First-principles data

Q: What does DFT-r2SCAN give for Be2AlB2 (I4/mmm)?
A: The ρ_calc is 2.70 g/cm^3, the energy relative to competing phases is 74 meV atom⁻¹, the cohesive energy per atom is 4.73 eV atom⁻¹ and the DOS(E_F) is 0.13 per eV per atom.

Q: What does DFT-r2SCAN give for Ba3GeS4 (Cm)?
A: The ρ_calc is 4.08 g/cm^3 and the cohesive energy per atom is 4.53 eV atom⁻¹.